First-principles data

We ran DFT-r2SCAN on the barium strontium vanadium oxide Ba2SrV2O8 (space group R3m) and found that its electron band mass is 2.90 mₑ.
When FeV2P3O12 (space group P-1) is calculated with r²SCAN+U, the C45 is -6.9 GPa, the C46 is -2.7 GPa and the C56 is 1.6 GPa.